Calculated properties

Mg2PdBi (space group P4/mmm), neutral Pd vacancy, 32-atom cell, from the pure elements by hybrid DFT (HSE06) (remark: doubtful: it includes the strain energy of another functional's geometry) => E_form 1.8 eV
orthorhombic FeCoNi4 (space group Pmm2, orthorhombic), neutral H interstitial defect (H_i), pure-element reservoirs, 36-atom supercell by DFT (PBEsol) => E_form 0.0 eV
Cs4Cu2SbBi (space group Amm2), neutral Sb-on-Bi antisite, 32-atom cell, from the pure elements by PBEsol+D3(BJ) (remark: doubtful: it includes the strain energy of another functional's geometry) => E_form -0.2 eV
ZrCuGa (space group Imm2), neutral Cu vacancy, 24-atom cell, from the pure elements by SevenNet-0 (machine-learned potential) => E_form 1.0 eV